DFT results

With HSE06 ΔSCF, we obtain for the mean line of the regular As atoms inside the In0.5Ga0.5As in a stack of pseudomorphic In0.5Ga0.5As on InP(001) (remark: one small model of the interface; the alloy is an ordered stand-in) a ΔEB(As 3d) relative to AsH3(g) (solid from E_VBM of In0.5Ga0.5As, gas from E_vac) of -8.50 eV. With PBEsol ΔSCF on HSE06 geometries, we obtain for the mean line of the regular As atoms inside the GaAs in a stack of GaAs(110)–HfO2 interface structure (remark: one small model of the interface) a ΔEB(As 3d) relative to AsH3(g) (solid from E_VBM of GaAs, gas from E_vac) of -7.93 eV. With r2SCAN ΔSCF on HSE06 geometries, we obtain for the mean line of the regular As atoms inside the GaAs in a stack of Al2O3 on gallium-terminated (001) GaAs (remark: one small model of the interface) a ΔEB(As 3d) relative to AsH3(g) (solid from E_VBM of GaAs, gas from E_vac) of -8.23 eV.